DFT results

ThAgLiK<sub>2</sub>O<sub>4</sub> (Cm, monoclinic) by r2SCAN+D4 → average electron effective mass 0.80 m_e
SrSb<sub>2</sub>Sc<sub>2</sub>O<sub>7</sub> (R32, rhombohedral) by r²SCAN → average electron effective mass 1.42 m_e